Calculated properties

At the r²SCAN level, the (110) surface of In2PSb in I-42d (8.8 Å film) shows a surface energy γ of 0.54 J m-2.

At the MACE-MPA-0 (machine-learned potential) level, a (110) slab of MgSc2Ir in Fm-3m, No. 225 (9.4 Å film) shows a surface energy γ of 1.07 J m-2.

At the PBEsol+U+D3(BJ) level, a (111) slab of Cs2NpBr6 in Fm-3m, No. 225 (19.0 Å film) (remark: doubtful: it includes the strain energy of another functional's geometry) shows a surface energy γ of 0.10 J m-2.

According to HSE, a (100) slab of HfFe4Ge2 in P42/mnm, No. 136 (6.9 Å film) (remark: doubtful: it includes the strain energy of another functional's geometry) has a surface energy γ of 1.47 J m-2.

According to HSE, the (10-11) surface of Nb3W2Mo2 in R-3m (7.7 Å film) (remark: doubtful: it includes the strain energy of another functional's geometry) has a surface energy γ of 3.52 J m-2.

According to PET-OMat-S (machine-learned potential), a (110) slab of TaNbMoMn in P4mm, No. 99 (6.6 Å film) has a surface energy γ of 2.53 J m-2.

According to PET-OMAD-S (machine-learned potential), a (101) slab of tetragonal scheelite BVO (9.3 Å film) has a surface energy γ of 0.45 J m-2.

At the DFT-LDA level, a (100) slab of AlB2As3 in I-4m2, No. 119 (7.1 Å film) (remark: doubtful: it includes the strain energy of another functional's geometry) shows a surface energy γ of 1.14 J m-2.

According to MACE-MPA-0 (machine-learned potential), a (010) slab of double perovskite La2NiRuO6 (5.6 Å film) has a surface energy γ of 1.09 J m-2.

According to LDA (VWN), a (110) slab of TaPd in P4/mmm, No. 123 (5.9 Å film) (remark: doubtful: it includes the strain energy of another functional's geometry) has a surface energy γ of 2.69 J m-2.

According to rMS-RPBEl, the (100) surface of MgHf2Ni2 in P4/mbm (14.4 Å film) (remark: doubtful: it includes the strain energy of another functional's geometry) has a surface energy γ of 1.95 J m-2.

At the r²SCAN level, the (110) surface of Sc2ZrPd3 in P4/mmm (9.1 Å film) shows a surface energy γ of 1.31 J m-2.